Simulation summary

1. Rb<sub>2</sub>TlSb<sub>2</sub> [C2/m, No. 12]: r²SCAN+rVV10 Re ε<sub>r</sub> at 633 nm wavelength 6.4, Im(ε) at 633 nm 5.8
2. LaSc<sub>2</sub>ZrO [P4/mmm, No. 123]: DFT (r2SCAN) Re ε<sub>r</sub> at 633 nm wavelength -5.1, Im(ε) at 633 nm 19
3. ZrTiSbAs [P6<sub>3</sub>mc, No. 186]: DFT (r2SCAN) Re ε<sub>r</sub> at 633 nm wavelength 5.1, Im(ε) at 633 nm 18
4. MgPd<sub>6</sub>In [I4mm, No. 107]: DFT (r2SCAN) Re ε<sub>r</sub> at 633 nm wavelength -7.9, Im(ε) at 633 nm 20